Formula, Symmetry, Case, Theory, Remark, Result
Al1 Mn2 Si1, I4/mmm, -, SOGGA, -, electronic density of states near the Fermi level (within about 0.2 eV) 0.543 states/eV per atom; ⟨v_F⟩ 4.818 10⁵ m/s; spin polarization near the Fermi level -38.79 %; largest local magnetic moment (spin contribution) 2.141 Bohr magnetons
Ag1 Co2 Ni1, I4/mmm, "(100) face, thickness t = 7.1 Å", r²SCAN, -, electronic density of states near the Fermi level (within about 0.2 eV) 0.824 states/eV per atom; spin polarization near the Fermi level -70.41 %; largest local magnetic moment (spin contribution) 2.115 Bohr magnetons
Au5 Ca4 In1, P4/mmm, "(110) face, thickness t = 10.1 Å", GGA-PBEsol, doubtful, electronic density of states near the Fermi level (within about 0.2 eV) 0.643 states/eV per atom
In1 Pd2 Sr1, R3̄m, -, r²SCAN+SOC, -, electronic density of states near the Fermi level (within about 0.2 eV) 0.475 states/eV per atom
Au8 Ge1, I4/mmm, "(110) face, thickness t = 18.5 Å", HSE03, -, electronic density of states near the Fermi level (within about 0.2 eV) 0.299 states/eV per atom
SnAsSe3, R3m, -, r²SCAN, -, electronic density of states near the Fermi level (within about 0.2 eV) 0.481 states/eV per atom
Ag2 Au2 La1, I4/mmm, "(100) face, thickness t = 10.0 Å", optB88-vdW, -, electronic density of states near the Fermi level (within about 0.2 eV) 0.502 states/eV per atom
Hg1 Sb2, I4₁/amd, "(110) face, thickness t = 6.2 Å", rMS-RPBEl, doubtful, electronic density of states near the Fermi level (within about 0.2 eV) 0.679 states/eV per atom
Al1 Ir1 Mo1, -, "(001) slab, ~11 Å slab cut parallel to the {10-10} planes of the hexagonal parent structure", rev-vdW-DF2, -, electronic density of states near the Fermi level (within about 0.2 eV) 0.549 states/eV per atom
ScRuIn, -, "(10-10) film, about 11 Å thick (on the ordered crystal's own axes), with Si for the outermost In", r²SCAN, -, electronic density of states near the Fermi level (within about 0.2 eV) 0.629 states/eV per atom
Y2FeIrGa4, Amm2, "(110) surface, 8.9 Å film", HSE, not the ground state, electronic density of states near the Fermi level (within about 0.2 eV) 0.347 states/eV per atom; spin polarization near the Fermi level 5.77 %; largest local magnetic moment (spin contribution) 3.110 Bohr magnetons
CrMnRuSb, F-43m, -, PBEsol+SOC, doubtful, electronic density of states near the Fermi level (within about 0.2 eV) 0.450 states/eV per atom; largest local magnetic moment (spin contribution) 3.134 Bohr magnetons; maximum on-site orbital magnetic moment (absolute value) 0.026 Bohr magnetons